Simulation summary

When IrPdO₄ [Cmmm] (+2.25% biaxial strain in the (001) plane) is calculated with DFT (r2SCAN), the lowest zone-center optical phonon frequency (negative if imaginary) is -57.85 cm^-1.
When VWN [P31m] is calculated with DFT-PBEsol, the lowest zone-center optical phonon frequency (negative if imaginary) is 126.7 cm^-1, the ab-plane electron-phonon resistivity at 300 K is 52.03 μΩ·cm, the phonon-limited resistivity along the c axis at 300 K is 38.69 μΩ·cm, the electron-phonon coupling constant λ is 0.743 and the electronic MFP λe (T = 300 K) is 2.405 nm.